According to r2SCAN, an H atom (neighbours In at 1.75 Å (which has 5 O); nearest O at 2.59 and 2.74 Å) at interstitial H (charge -1; as H on metal; nearest metals In at 1.7 Å, Ga at 2.7 Å, Zn at 3.0 Å, Zn at 3.3 Å and Ga at 3.5 Å) in reduced-density amorphous InGaZnO₄ (ρ = 5.24 g cm⁻³) (remark: such values missed their lab check, which had only other elements; a learned potential made the glass; usually not the lowest form at this charge) has a C_Q (e²qQ/h) of ²H of 0.057 MHz and an EFG asymmetry parameter η of 0.06.